Calculated properties

We ran TASK on monoclinic SrThBr<sub>6</sub> (space group C2/m, No. 12) and found that its calculated smallest direct gap is 4.777 eV.